Calculated properties

MACE-MPA-0 (machine-learned potential) predicts that Ag_Mg (site 1 of 2) in Mg₃HfAu₄ [P4/mmm] (1 in 12) has a ΔE_sub of 1.03 eV.
PET-OMat-S (machine-learned potential) predicts that Al_Mg (next to 6 Mg and 8 Zn) in Mg₅PtZn₄ [P4/mmm] (1 in 20) has a ΔE_sub of 0.13 eV.
r2SCAN gives Ge_Sn (site 1 of 2) in ordered Ba₀.₅Sr₀.₅SnSe₂ [P2/m] (1 in 8) (remark: doubtful: it includes the strain energy of another functional's geometry) a ΔE_sub of 0.62 eV.
MACE-MPA-0 (machine-learned potential) predicts that Ta substituting for Ru in Ru2Al3 [I4/mmm] (1 in 10) has a ΔE_sub of 1.73 eV.
r²SCAN+SOC predicts that Zr_Ti in B19 TiPd (1 in 16) (remark: doubtful: it includes the strain energy of another functional's geometry) has a ΔE_sub of -0.05 eV.
PBEsol gives Cl_Se (next to 4 Zn) in CdZn₂Se₂Te [Cm] (1 in 12) (remark: doubtful) a ΔE_sub of 1.04 eV.
r²SCAN+rVV10 predicts that Ge_Sn in Ca₂SnO₄ [Pbam] (1 in 8) has a ΔE_sub of 0.51 eV.
r²SCAN+rVV10 gives Si_Ga (site 3 of 4) in Ga₄Al₃P₂As₅ [R3m] (1 in 12) a ΔE_sub of 1.77 eV.
PBEsol predicts that Pb substituting for Al (3-fold site) in Sr5Al5Sn [P-6m2] (1 in 20) has a ΔE_sub of -0.44 eV.
r2SCAN gives Ga substituting for In (next to 4 P) in In4AlP3Sb2 [I-4m2] (1 in 12) a ΔE_sub of -0.02 eV.
PBEsol predicts that Hf_Nb in NbNiB [P6̄2m] (1 in 9) has a ΔE_sub of -0.22 eV.
r²SCAN+rVV10 gives Mn_Ta in TiTaRuCo [Pmmm] (1 in 8) a ΔE_sub of -0.23 eV.
r2SCAN gives Co substituting for Mn in BaMnRhP2 [I-4m2] (1 in 5) a ΔE_sub of -0.46 eV.
r²SCAN+SOC gives Cu_Au in PdAuO₂ [P6₃/mmc] (1 in 8) a ΔE_sub of -0.55 eV.
PET-OMat-S (machine-learned potential) gives Nb_Si in chalcopyrite MgSiP₂ (1 in 10) a ΔE_sub of 0.93 eV.
PET-OMat-S+D3(BJ) (machine-learned potential) predicts that Ca_Ba (site 2 of 2) in Ba₂BiNbO₆ [C2/c] (1 in 8) has a ΔE_sub of 0.18 eV.
TM gives Pb_In (site 2 of 3) in MgZr₂In₅ [Pbam] (1 in 20) (remark: doubtful: it includes the strain energy of another functional's geometry) a ΔE_sub of 0.84 eV.
PBEsol predicts that H substituting for O (6-fold site) in BaZrO3 [I4/mcm] (1 in 24) has a ΔE_sub of 5.34 eV.
HSE06 gives Si_Ti in Ti₃Ni₄ [R3̄] (1 in 12) a ΔE_sub of -0.67 eV.
r²SCAN+D3(BJ) predicts that B_C in Si₄CGe₃ [Pmm2] (1 in 4) (remark: doubtful: it includes the strain energy of another functional's geometry) has a ΔE_sub of -0.54 eV.
PBEsol predicts that Al_Zn (site 1 of 3) in ordered Cd₀.₅Zn₀.₅Te [P1] (1 in 6) (remark: doubtful) has a ΔE_sub of 0.94 eV.
HSE06 gives Ge_C in cubic ZrC (1 in 16) a ΔE_sub of 2.74 eV.
PET-OMat-S+D3(BJ) (machine-learned potential) gives Er_Hf in HfO₂ [P4₂/nmc] (1 in 8) a ΔE_sub of 2.02 eV.
r2SCAN predicts that In_Mg in MgScPt [P31m] (1 in 9) has a ΔE_sub of -0.21 eV.
PET-OMat-S (machine-learned potential) gives C_N (3-fold site) in Hf₃N₂O₃ [Cmc2₁] (1 in 8) a ΔE_sub of 4.17 eV.
optB88-vdW predicts that Mn_Cr (3-fold site) in Cr₂₃C₆ [Fm3̄m] (1 in 23) (remark: doubtful: it includes the strain energy of another functional's geometry) has a ΔE_sub of -0.09 eV.
TM gives La_Ba in BaPt₂Zn₂ [I4/mmm] (1 in 5) (remark: doubtful: it includes the strain energy of another functional's geometry) a ΔE_sub of -0.92 eV.
r²SCAN+rVV10 gives Ag_Au in AuTlS₂ [P4/mbm] (1 in 8) a ΔE_sub of 0.53 eV.
SevenNet-0+D3(BJ) (machine-learned potential) predicts that Be_Cu in stannite Cu₂CdSiTe₄ [I4̄2m] (1 in 8) has a ΔE_sub of -0.27 eV.
HSE06 predicts that Se_F in a sheet of UO₂F₂ (1 in 14) (remark: doubtful: it includes the strain energy of another functional's geometry) has a ΔE_sub of 6.02 eV.
HSE06 gives Ga_Hg in AgHg₂AlSe₄ [I4̄2m] (1 in 8) (remark: doubtful: it includes the strain energy of another functional's geometry) a ΔE_sub of 0.13 eV.
r2SCAN predicts that Y_Te in TeO₃ [R3̄c] (1 in 8) has a ΔE_sub of -0.89 eV.